crystal  symmetry  case  theory  remark  result
wurtzite AlN  P63mc  Mg on Al's site next to O on N's site, charge +1, spin 1/2, about Cs symmetry, nucleus: N with 4 Al at 1.89 to 1.90 Å, 2.92 Å from the atom with the most spin, mean of 2 alike  r2SCAN on HSE06 geometries  in a test radical the isotropic part was over 25% off the all-electron value  ¹⁴N isotropic hyperfine coupling constant 3.44 MHz; dipolar hyperfine coupling T of ¹⁴N (A∥ = A_iso + 2T) 3.40 MHz
gaseous CoFCl(tmeda)⁺  -  quintet, cation of: chlorofluoro(tetramethylethylenediamine)cobalt  ωB97X-D3(BJ)  -  largest ∠Cl–Co–N 111 °; smallest F–Co–N bond angle 102 °; largest ∠F–Co–N 104 °; angle between two Co–N bonds 88 °